Relaxed structures from a DFT study of the reaction Ni(iPr-dad)2* → Ni(iPr-dad)* + iPr-dad* on Al/Ni-terminated NiAl(110) precovered with 21.9 Ni per nm²

They can include metastable forms and reference structures, such as a clean host or a free molecule. Learned potentials proposed many of the starting structures, and made any amorphous part.

A slab (Al56Ni92, net moment 5.9 μB), relaxed in rev-vdW-DF2 with the first 56 atoms held:
148
Lattice="14.112 0 0 -4.704 11.6418 0 0 0 30" pbc="T T F"
Ni 0 0 6
Ni 7.056 0 6
Al 4.704 0.832 6
Al 11.76 0.832 6
Ni 2.352 1.663 6
Ni 9.408 1.663 6
Al 0 2.495 6
Al 7.056 2.495 6
Ni 4.704 3.326 6
Ni 11.76 3.326 6
Al 2.352 4.158 6
Al 9.408 4.158 6
Ni 0 4.989 6
Ni 7.056 4.989 6
Al -2.352 5.821 6
Al 4.704 5.821 6
Ni 2.352 6.652 6
Ni 9.408 6.652 6
Al 0 7.484 6
Al 7.056 7.484 6
Ni -2.352 8.316 6
Ni 4.704 8.316 6
Al 2.352 9.147 6
Al 9.408 9.147 6
Ni 0 9.979 6
Ni 7.056 9.979 6
Al -2.352 10.81 6
Al 4.704 10.81 6
Ni 3.528 0 8.037
Ni 10.584 0 8.037
Al 1.176 0.832 8.037
Al 8.232 0.832 8.037
Ni 5.88 1.663 8.037
Ni 12.936 1.663 8.037
Al 3.528 2.495 8.037
Al 10.584 2.495 8.037
Ni 1.176 3.326 8.037
Ni 8.232 3.326 8.037
Al -1.176 4.158 8.037
Al 5.88 4.158 8.037
Ni 3.528 4.989 8.037
Ni 10.584 4.989 8.037
Al 1.176 5.821 8.037
Al 8.232 5.821 8.037
Ni -1.176 6.652 8.037
Ni 5.88 6.652 8.037
Al 3.528 7.484 8.037
Al 10.584 7.484 8.037
Ni 1.176 8.316 8.037
Ni 8.232 8.316 8.037
Al -1.176 9.147 8.037
Al 5.88 9.147 8.037
Ni -3.528 9.979 8.037
Ni 3.528 9.979 8.037
Al 1.176 10.81 8.037
Al 8.232 10.81 8.037
Al -0.034 2.455 10.04
Al 7.022 2.455 10.04
Ni 4.704 3.324 10.013
Ni 11.76 3.324 10.013
Al 2.389 4.2 10.046
Al 9.445 4.2 10.046
Al -0.016 7.471 10.046
Al 7.041 7.471 10.046
Al -2.337 10.824 10.047
Al 4.719 10.824 10.047
Ni 0.022 0.004 10.128
Ni 7.078 0.004 10.128
Al 4.722 0.82 10.059
Al 11.777 0.82 10.059
Ni 2.324 1.657 10.076
Ni 9.38 1.656 10.076
Ni 0.027 4.997 10.076
Ni 7.084 4.997 10.076
Al 4.683 5.829 10.062
Al 11.74 5.829 10.062
Ni 2.33 6.65 10.123
Ni 9.386 6.65 10.123
Ni -2.326 8.345 10.118
Ni 4.73 8.345 10.118
Al 2.351 9.149 10.064
Al 9.408 9.149 10.064
Ni -0.025 9.948 10.124
Ni 7.031 9.948 10.124
Ni 1.176 3.324 11.846
Ni 8.232 3.324 11.846
Ni 3.543 0.01 11.998
Ni 10.599 0.01 11.998
Al 3.511 2.512 12.002
Al 10.567 2.511 12.002
Al -1.163 4.141 12.001
Al 5.893 4.141 12.001
Ni -1.19 6.638 11.995
Ni 5.865 6.638 11.995
Ni 1.141 8.212 11.982
Ni 8.197 8.212 11.983
Ni -3.492 10.082 11.984
Ni 3.564 10.082 11.984
Ni 5.839 1.643 12.119
Ni 12.896 1.643 12.119
Al 3.531 7.557 12.09
Al 10.587 7.557 12.091
Al 1.176 10.743 12.101
Al 8.232 10.743 12.101
Ni 3.568 5.025 12.152
Ni 10.624 5.024 12.15
Al 1.183 0.922 12.366
Al 8.238 0.922 12.366
Al 1.162 5.724 12.355
Al 8.218 5.724 12.355
Al -1.174 9.146 12.431
Al 5.882 9.146 12.431
Ni 4.703 3.32 13.897
Ni 11.759 3.32 13.897
Ni 0.019 3.253 13.964
Ni 7.075 3.254 13.964
Ni 2.335 3.385 13.97
Ni 9.391 3.384 13.97
Ni 3.5 1.389 14.122
Ni 10.555 1.389 14.122
Ni -1.146 5.245 14.126
Ni 5.91 5.244 14.126
Ni 2.32 7.107 14.058
Ni 9.376 7.108 14.059
Ni -2.338 7.178 14.14
Ni -0.001 7.23 14.059
Ni 4.718 7.178 14.139
Ni 7.055 7.23 14.059
Ni -2.349 11.044 14.063
Ni 4.707 11.044 14.063
Ni -0.016 11.088 14.15
Ni 7.04 11.088 14.149
Ni 2.389 11.152 14.081
Ni 9.445 11.152 14.081
Ni -3.538 9.095 14.168
Ni 3.518 9.095 14.168
Ni 1.189 9.172 14.175
Ni 8.245 9.172 14.175
Ni 5.862 1.399 14.584
Ni 12.917 1.399 14.585
Ni 3.551 5.229 14.635
Ni 10.606 5.229 14.633
Ni 1.228 1.412 14.725
Ni 8.284 1.411 14.725
Ni 1.123 5.222 14.726
Ni 8.179 5.223 14.726
Ni -1.178 9.133 14.769
Ni 5.878 9.133 14.768
